Computed values

Calculations on CsGaHSb in P3m1 with r²SCAN+D4 yield a reciprocal of the direction-averaged inverse hole effective mass of 0.131 m_e.

With GGA-PBEsol, we obtain for CdMg₃O₂S₂ in C2 (remark: doubtful) a reciprocal of the direction-averaged inverse hole effective mass of 3.351 m_e.

Calculations on AgCl₆Cs₂Rh in P3̄m1 with vdW-DF3-opt2 yield a reciprocal of the direction-averaged inverse hole effective mass of 2.763 m_e, an arithmetic mean of the Voigt and Reuss shear moduli of 6.09 GPa, a Hill Young's modulus EH of 16.09 GPa, an elastic constant C11 of 35.26 GPa and an elastic constant C12 of 11.18 GPa.

With MS0, we obtain for Sn2CN4 in Aea2 a reciprocal of the direction-averaged inverse hole effective mass of 1.071 m_e.

Calculations on NO₂SrTa in Ima2 with GGA-PBEsol yield a reciprocal of the direction-averaged inverse hole effective mass of 0.474 m_e.

Calculations on Br₆KV in C2/m with N12 (remark: doubtful) yield a reciprocal of the direction-averaged inverse hole effective mass of 2.158 m_e.

Calculations on AuBrCa₂O₂ in R3̄m with vdW-DF3-opt2 (remark: doubtful) yield a reciprocal of the direction-averaged inverse hole effective mass of 7.017 m_e.

With r²SCAN, we obtain for MgNa2SnTe4 in I-4 (remark: doubtful: it relaxed to a cell whose proportions differ from the given one's by over 8%) a reciprocal of the direction-averaged inverse hole effective mass of 0.535 m_e.